Within MACE-MPA-0 (machine-learned potential), ZrTiGe2 (Pmma) (remark: doubtful) is found to have a formation energy per atom of -0.51 eV per atom.
Within PBEsol, TiNiSi2 (P4/mmm) is found to have a formation energy per atom of -0.60 eV per atom.
Cu3NbSe2S2 (Cmm2) was studied in rSCAN (remark: doubtful: it includes the strain energy of another functional's geometry), where its formation energy per atom equals -0.68 eV per atom.
Within LDA, Rb2CdSe2O6 (R-3m) is found to have a formation energy per atom of -1.56 eV per atom.
Within MACE-MPA-0 (machine-learned potential), lithium selenate (Cmcm) is found to have a formation energy per atom of -1.54 eV per atom. Measurements on Li2SeO4 (R-3) find a formation enthalpy of -1127.7 kJ/mol (single crystal, 298.15 K, solution calorimetry).
Within SevenNet-l3i5 (machine-learned potential), Zr6AlSb (C2/m) is found to have a formation energy per atom of -0.35 eV per atom.
Within r2SCAN, B1 magnesium monoxide is found to have a formation energy per atom of -3.04 eV per atom. In the lab, it shows a formation enthalpy of -603 kJ/mol, or -3.12 eV/atom (from combustion enthalpy of the element).
Within LDA, Cu6SbAsS8 (Pm) (remark: doubtful: it includes the strain energy of another functional's geometry) is found to have a formation energy per atom of -0.30 eV per atom.
Within revPBE, Cs4NBr (P-43m) is found to have a formation energy per atom of -0.35 eV per atom.
Within r2SCAN+rVV10, SnWSe4 (P2/m) (remark: doubtful: it includes the strain energy of another functional's geometry) is found to have a formation energy per atom of -0.32 eV per atom.
TiSiO4 (Cmmm) was studied in LDA (remark: doubtful: it includes the strain energy of another functional's geometry), where its formation energy per atom equals -3.22 eV per atom.
Li4Nd6Mn12Pd (Im-3m) was studied in PBE, where its formation energy per atom equals 0.27 eV per atom.
Within PET-OMat-S (machine-learned potential), HfTi3Si3Ge (Pm) is found to have a formation energy per atom of -0.72 eV per atom.
Within LDA, Sr2InPO6 (Fm-3m) is found to have a formation energy per atom of -2.74 eV per atom.
Within PET-OMat-S (machine-learned potential), ZrTaN2 (P-3m1) is found to have a formation energy per atom of -1.18 eV per atom.
Within PBE, CoPt2Ni (Cm) (remark: doubtful: it includes the strain energy of another functional's geometry) is found to have a formation energy per atom of -0.06 eV per atom.